Computed values

| formula | space group | system | method | remark | result |
|---|---|---|---|---|---|
| CdZn7S6Te2 | #156 | - | PBEsol | doubtful: the gap is so narrow that the bands may be crossed or inverted | theoretical direct band gap 0.073 eV |
| SnSi5N8 | #6 | - | r2SCAN | - | theoretical density 3.897 g/cm3; mean nearest-neighbour distance 1.748 Å; lattice parameter a 7.715 Å; b 2.985 Å; lattice constant c 7.855 Å; conventional unit-cell parameter β 119.0 deg |
| KYInTaO6 | #99 | - | HSE06@PBE | - | theoretical direct band gap 4.526 eV |
| rock salt barium telluride | - | uniaxial [111] strain of -3% | B3PW91 | - | theoretical Eg 2.31 eV |